Calculations on a C atom (in C3H7Cl2Si; bonded to 3 H and C) of reacted Si(nPr)Cl3 (split into C3H7Cl2Si (on O) and Cl (with no bond to the surface)) on amorphous Al2O3 with 7.2 OH per nm² (coverage 0.90 per nm²) with r2SCAN on r2SCAN+rVV10 geometries (remark: one small patch, and a learned potential made the glass; the surface is metastable, as it has a lower form; other products may be lower) yield a Bader effective charge of carbon in the ground state of 0.14 e, an atoms-in-molecules (AIM) charge on C with the core vacancy present and its charge counted of -1.07 e and an increase in the adsorbate's Bader electron population with the core hole (an overestimate of the charge transfer) of 0.06. Calculations on a C atom (in C4H12NSi; bonded to 3 H and C; one of 3 alike) of reacted SiH2(NHtBu)2 (split into C4H12NSi (on Hf and O) and C4H10N (on Hf)) on bare monoclinic HfO2(-111) (coverage 0.76 per nm²) with r2SCAN on r2SCAN+rVV10 geometries (remark: other products may be lower) yield a Bader effective charge of carbon in the ground state of -0.01 e, an atoms-in-molecules (AIM) charge on C with the core vacancy present and its charge counted of -1.10 e, an increase in the adsorbate's Bader electron population with the core hole (an overestimate of the charge transfer) of 0.11 and a range (max − min) of C 1s shifts over like atoms in the initial-state approximation of 0.37 eV. With r2SCAN on r2SCAN+rVV10 geometries, we obtain for a C atom (in C7H6O; bonded to H, O and C, and to N of the surface) of reacted benzaldehyde (inserted into a surface Si-N bond) on a-Si₃N₄ with 4.3 NH₂ sites and 4.3 NH sites per nm² of surface (surface concentration Γ = 0.86 nm⁻²) (remark: one small patch, and a learned potential made the glass; the surface is metastable, as it has a lower form; other products may be lower) a Bader effective charge of carbon in the ground state of 0.85 e, an atoms-in-molecules (AIM) charge on C with the core vacancy present and its charge counted of -0.24 e and an increase in the adsorbate's Bader electron population with the core hole (an overestimate of the charge transfer) of 0.66. Calculations on a C atom (bonded to 2 C and N) of intact adsorbed aniline on clean C54-TiSi₂(001) (surface concentration Γ = 0.64 nm⁻²) with r2SCAN on r2SCAN+rVV10 geometries (remark: the thin slab distorts; the surface is metastable, as it has a lower form; a bond of the surface opens) yield a Bader effective charge of carbon in the ground state of 0.23 e, an atoms-in-molecules (AIM) charge on C with the core vacancy present and its charge counted of -0.91 e and an increase in the adsorbate's Bader electron population with the core hole (an overestimate of the charge transfer) of 0.83. Calculations on a C atom (bonded to 3 H and Al; one of 2 alike) of gaseous fluorodimethylaluminium (AlMe2F) (free molecule) with r2SCAN on r2SCAN+rVV10 geometries yield a Bader effective charge of carbon in the ground state of -0.78 e and an atoms-in-molecules (AIM) charge on C with the core vacancy present and its charge counted of -1.38 e. With r2SCAN on r2SCAN+rVV10 geometries, we obtain for a C atom (bonded to H and 2 C; one of 5 alike) of intact adsorbed aniline on dried amorphous SiO₂ substrate with exposed, strained silicon sites and 1.4 × 10¹⁴ free OH groups per cm² (surface concentration Γ = 0.69 nm⁻²) (remark: one small patch, and a learned potential made the glass; the surface is metastable, as it has a lower form) a Bader effective charge of carbon in the ground state of 0.13 e, an atoms-in-molecules (AIM) charge on C with the core vacancy present and its charge counted of -1.21 e, an increase in the adsorbate's Bader electron population with the core hole (an overestimate of the charge transfer) of 0.09 and a range (max − min) of C 1s shifts over like atoms in the initial-state approximation of 0.36 eV. Calculations on a C atom (in C14H17Ru; bonded to H, 2 C and Ru; one of 5 alike) of the adsorbed product of the step Ru(EtCp)2 → C14H17Ru* + H* (Ru(EtCp)2 dissociates at a C-H bond of an ethyl's CH3) on bare Ru(0001) (coverage 0.99 per nm²) with r2SCAN on r2SCAN+rVV10 geometries (remark: the product may have lower forms; the hole is probably overscreened in this small cell; a charge-transfer final state, so the main line may lie higher) yield an atoms-in-molecules (AIM) charge on C with the core vacancy present and its charge counted of -1.23 e and an increase in the adsorbate's Bader electron population with the core hole (an overestimate of the charge transfer) of 0.75. Calculations on the P_Si–Oᵢ center in 4H-SiC (4H polytype, charge +1, on the Si site with 4 C at 1.88 to 1.89 Å and the C site with 4 Si at 1.88 to 1.90 Å, atom: C with 1 O at 1.40 Å, 1 P at 1.78 Å and 2 Si at 1.87 to 1.91 Å, 1.4 Å from the defect) with r2SCAN yield a ground-state partial charge on carbon from Bader analysis of -1.31 e and a defect-induced change in the Bader charge on carbon of 1.42 e. With r2SCAN, we obtain for a Cᵢ center in TiSi (Pnma, #62) (C at its preferred site, with 2 Si and 4 Ti in its coordination shell) a net Bader charge of carbon of -2.27 e and a V_Bader(C) of 12.7 Å³. With r2SCAN on r2SCAN+rVV10 geometries, we obtain for a C atom (in C4H10Al; bonded to 2 H, C and Al, and to Ni of the surface) of reacted AlEt3 (split into C4H10Al (on Ni) and C2H5 (on Si)) on bare NiSi(010), in the setting Pnma, whose b is the shortest axis (coverage 0.89 per nm²) (remark: the thin slab distorts; the surface is metastable, as it has a lower form; other products may be lower) a Bader effective charge of carbon in the ground state of -0.61 e, an atoms-in-molecules (AIM) charge on C with the core vacancy present and its charge counted of -1.26 e and an increase in the adsorbate's Bader electron population with the core hole (an overestimate of the charge transfer) of 0.57. Calculations on a C atom (in C5H2F6O2; bonded to 3 F and C; one of 2 alike) of reacted hexafluoroacetylacetone (enol) (inserted into a surface Si-Si bond) on (OH + H)/Si(100)-(2×1) (one pair per dimer, all OH on one side of the row) (surface concentration Γ = 0.85 nm⁻²) with r2SCAN on r2SCAN+rVV10 geometries (remark: other products may be lower; less sure, as electrons probably drifted into a level that the hole pulls down) yield an atoms-in-molecules (AIM) charge on C with the core vacancy present and its charge counted of 0.89 e and an increase in the adsorbate's Bader electron population with the core hole (an overestimate of the charge transfer) of 0.22. With r2SCAN on r2SCAN+rVV10 geometries, we obtain for a C atom (in C10H9Ru; bonded to 2 C and Ru, and to 3 Co of the surface) of reacted RuCp2 (split into C10H9Ru (on Co) and H (on Co)) on adsorbate-free Co(0001) (surface concentration Γ = 1.19 nm⁻²) (remark: other products may be lower) a Bader effective charge of carbon in the ground state of -0.46 e, an atoms-in-molecules (AIM) charge on C with the core vacancy present and its charge counted of -1.15 e and an increase in the adsorbate's Bader electron population with the core hole (an overestimate of the charge transfer) of 0.71. With r2SCAN on r2SCAN+rVV10 geometries, we obtain for a C atom (in C2F3O2; bonded to 2 O and C) of the adsorbed product of the step OH* + CF3COOH → O2CCF3* + H2O on ZrO₂(1̄11) (monoclinic, hydroxylated, bridging OH at 4.5 nm⁻²) (surface concentration Γ = 0.75 nm⁻²) (remark: the product may have lower forms; less sure, as electrons probably drifted into a level that the hole pulls down) an atoms-in-molecules (AIM) charge on C with the core vacancy present and its charge counted of 0.58 e and an increase in the adsorbate's Bader electron population with the core hole (an overestimate of the charge transfer) of 0.31. Calculations on a C atom (in C2H5; bonded to 2 H and C, and to 2 Ru of the surface) of reacted ZnEt2 (split into C2H5Zn (on Ru) and C2H5 (on Ru)) on bare (110) face of RuAl (surface concentration Γ = 1.00 nm⁻²) with r2SCAN on r2SCAN+rVV10 geometries (remark: other products may be lower) yield a Bader effective charge of carbon in the ground state of -0.38 e, an atoms-in-molecules (AIM) charge on C with the core vacancy present and its charge counted of -1.19 e and an increase in the adsorbate's Bader electron population with the core hole (an overestimate of the charge transfer) of 0.75. Calculations on a C atom (in C5MoO5; bonded to O and Mo, and to 3 W of the surface; C-O 1.31 Å, C-Mo 2.17 Å, C-surface W 2.20 to 2.32 Å) of the adsorbed product of the step Mo(CO)6 → Mo(CO)5* + CO* on adsorbate-free W(110) (surface concentration Γ = 0.88 nm⁻²) with r2SCAN on r2SCAN+rVV10 geometries (remark: the product may have lower forms) yield a Bader effective charge of carbon in the ground state of -0.13 e, an atoms-in-molecules (AIM) charge on C with the core vacancy present and its charge counted of -0.70 e and an increase in the adsorbate's Bader electron population with the core hole (an overestimate of the charge transfer) of 1.09. Calculations on a C atom (bonded to H and 2 C, and to Ir of the surface) of intact adsorbed hexafluoroacetylacetone (enol) on p(2×2)-O/Ir(111) (0.25 ML, fcc hollow) (surface concentration Γ = 0.98 nm⁻²) with r2SCAN on r2SCAN+rVV10 geometries (remark: a bond of the surface opens) yield a Bader effective charge of carbon in the ground state of -0.10 e, an atoms-in-molecules (AIM) charge on C with the core vacancy present and its charge counted of -1.00 e and an increase in the adsorbate's Bader electron population with the core hole (an overestimate of the charge transfer) of 0.79. With r2SCAN on r2SCAN+rVV10 geometries, we obtain for a C atom (in C8H10O2Ru; bonded to 3 C and Ru; one of 2 alike) of the adsorbed product of the step Ru(dmbd)(CO)3 → Ru(dmbd)(CO)2* + CO* (dmbd = 2,3-dimethylbutadiene) on adsorbate-free Pt(111) (surface concentration Γ = 0.94 nm⁻²) (remark: the program warned about the relaxation's electronic state; the product may have lower forms; a charge-transfer final state, so the main line may lie higher) an atoms-in-molecules (AIM) charge on C with the core vacancy present and its charge counted of -1.21 e and an increase in the adsorbate's Bader electron population with the core hole (an overestimate of the charge transfer) of 0.83. Calculations on a C atom (in CH3In; bonded to 3 H and In) of reacted InMe3 (split into CH3In (on Rh) and 2 × CH3 (on Rh)) on adsorbate-free Rh(111) (surface concentration Γ = 1.01 nm⁻²) with r2SCAN on r2SCAN+rVV10 geometries (remark: other products may be lower; a charge-transfer final state, so the main line may lie higher) yield an atoms-in-molecules (AIM) charge on C with the core vacancy present and its charge counted of -1.19 e and an increase in the adsorbate's Bader electron population with the core hole (an overestimate of the charge transfer) of 0.87. With r2SCAN on r2SCAN+rVV10 geometries, we obtain for a C atom (bonded to 3 H and C) of intact adsorbed Si(nPr)Cl3 on bare (100) face of TiN (surface concentration Γ = 0.86 nm⁻²) (remark: at best metastable, as a reacted form is lower; a bond of the surface opens; the hole is probably overscreened in this small cell) an atoms-in-molecules (AIM) charge on C with the core vacancy present and its charge counted of -1.14 e and an increase in the adsorbate's Bader electron population with the core hole (an overestimate of the charge transfer) of 0.51. Calculations on a C atom (bonded to 3 H and Al; one of 2 alike) of intact adsorbed AlMe3 on adsorbate-free Cu(111) (surface concentration Γ = 1.14 nm⁻²) with r2SCAN on r2SCAN+rVV10 geometries yield a Bader effective charge of carbon in the ground state of -0.70 e, an atoms-in-molecules (AIM) charge on C with the core vacancy present and its charge counted of -1.37 e and an increase in the adsorbate's Bader electron population with the core hole (an overestimate of the charge transfer) of 0.45. With r2SCAN on r2SCAN+rVV10 geometries, we obtain for a C atom (in C4H12NSi; bonded to 3 H and Si; one of 2 alike) of reacted SiMe3(NMe2) (split into C4H12NSi (on Ga and N) and CH3 (on Ga)) on bare (101̄0) face of GaN (surface concentration Γ = 1.01 nm⁻²) (remark: other products may be lower) a Bader effective charge of carbon in the ground state of -0.81 e, an atoms-in-molecules (AIM) charge on C with the core vacancy present and its charge counted of -1.44 e and an increase in the adsorbate's Bader electron population with the core hole (an overestimate of the charge transfer) of 0.18. Calculations on a C atom (bonded to 2 O) of gaseous carbon dioxide (CO2) (free molecule) with r2SCAN on r2SCAN+rVV10 geometries yield a Bader effective charge of carbon in the ground state of 2.23 e and an atoms-in-molecules (AIM) charge on C with the core vacancy present and its charge counted of 1.09 e. With r2SCAN on r2SCAN+rVV10 geometries, we obtain for a C atom (bonded to 2 H, C and S) of intact adsorbed BuSH on bare CoSi2(111), ending in a Si-Co-Si trilayer (coverage 0.91 per nm²) a Bader effective charge of carbon in the ground state of -0.10 e, an atoms-in-molecules (AIM) charge on C with the core vacancy present and its charge counted of -1.06 e and an increase in the adsorbate's Bader electron population with the core hole (an overestimate of the charge transfer) of 0.56. With r2SCAN on r2SCAN+rVV10 geometries, we obtain for a C atom (in C2H5S; bonded to 3 H and C) of reacted EtSH (split into C2H5S (on Mo) and H (on Mo)) on Mo(110)-(2×1) with 0.5 ML of O in threefold hollow sites (surface concentration Γ = 0.89 nm⁻²) (remark: other products may be lower; the hole is probably overscreened in this small cell) an atoms-in-molecules (AIM) charge on C with the core vacancy present and its charge counted of -1.11 e and an increase in the adsorbate's Bader electron population with the core hole (an overestimate of the charge transfer) of 0.45.